Simulation summary

Within r²SCAN, the fcc Cu Σ13 (431)[$\bar{1}$11] symmetric tilt grain boundary containing Si (substituting on the most compressed Cu site, one solute atom per 0.98 nm²) (remark: this method missed its lab check) is found to have an energy of the segregated solute minus that of the solute on a substitutional site in bulk Cu of -0.05 eV.